Computed values

Calculations on vacancy-mediated migration of iron in NiAl in #221 (replacing nickel, with a nickel-site vacancy as its partner) with RPBE on r²SCAN geometries yield a magnetic moment of Fe in the lowest-energy state of 1.05 μB.

With DFT (r2SCAN), we obtain for Fe on Cu's site at the extrinsic stacking fault on (111) in Cu in Fm-3m (remark: an electronic state is unsure) a magnetic moment of Fe at the site nearest the fault plane of 2.98 μB and a μ(Fe) far from the fault of 2.96 μB.

Calculations on Fe on Zn's site at the prismatic stacking fault on (11-20) in ZnO in #186 (R = 1/2[1-101], q = +1) with DFT (r2SCAN) yield a magnetic moment of Fe at the site nearest the fault plane of 4.01 μB and a μ(Fe) far from the fault of 4.02 μB.

With optB86b-vdW on r²SCAN geometries, we obtain for an iron-on-copper substitution in CuAl2 in #140 a Fe site moment, m(Fe) of 0.0 μB.

With PBEsol on r²SCAN geometries, we obtain for an iron-on-titanium substitution in TiSi2 in #70 a Fe site moment, m(Fe) of 0.0 μB.

With DFT (r2SCAN), we obtain for Fe on Zn's site at the coherent twin boundary on (111) in ZnTe in F-43m (a rotation twin, charge +1) a magnetic moment of Fe at the site nearest the fault plane of 3.68 μB and a μ(Fe) far from the fault of 3.68 μB.

With DFT (r2SCAN), we obtain for Fe on In's site at the antiphase boundary on (110) in InAs in #216 (laterally displaced from the ideal structure, net charge 0 e (e > 0)) a magnetic moment of Fe at the site nearest the fault plane of 3.63 μB and a μ(Fe) far from the fault of 3.66 μB.

Calculations on Fe on Ga's site at the intrinsic stacking fault on (111) in GaN in #216 (charge state 0) with DFT (r2SCAN) yield a magnetic moment of Fe at the site nearest the fault plane of 3.91 μB and a μ(Fe) far from the fault of 3.89 μB.